* GaP (gallium(III) phosphide), vacancy–Mg complex (V$_{Ga}$–Mg$_{Ga}$), most favourable atomic arrangement for each defect charge: DD-r2SCAN (remark: the pair may not be bound; not checked against measurements) defect relaxation volume in charge state -3 at E$_{F}$ = E$_{VBM}$ -5.4 Å^3, ΔV$_{rel}$ (q = -3, E$_{F}$ = E$_{C}$) 3.1 Å^3, min. slope of formation energy vs. (001) biaxial tensile strain across orientational variants of the defect, q = -3, E$_{F}$ = VBM 5 meV/%, (dE_f/dε_∥)_max over orientations, (001) biaxial strain, tension positive, q = -3, E$_{F}$ = E$_{VBM}$ 96 meV/%, minimum ∂E$_{form}$/∂ε over orientations, uniaxial tension along [110] with lateral relaxation, charge state -3, Fermi level at E$_{v}$ -7 meV/%, upper limit over orientations of the formation energy vs. tensile strain slope, uniaxial stress along [110], charge -3, Fermi energy at the valence band edge 102 meV/%